Simulation summary

formula & space group & system & theory & remark & result \\
\hline
Zn2PBr & P-4m2 & neutral Br vacancy, 32-atom cell & DD-RSH-CAM & doubtful: the moment doesn't fit the electron count, so bands are partly filled on this k-mesh & theoretical width of the largest electronic gap close to E$_{F}$ 1.376 eV; theoretical E$_{gap}$ (HOMO-LUMO) 0.000 eV; total magnetic moment per cell 0.750 μB; largest single-site spin moment (m$_{max}$) 0.026 μB \\
tetragonal CrTiHf$_{2}$N$_{4}$ & I$\bar{4}$m2 & - & DFT (PBEsol) & - & polycrystalline transverse sound velocity 3.900 km/s; Debye temperature from elastic constants 592.2 K \\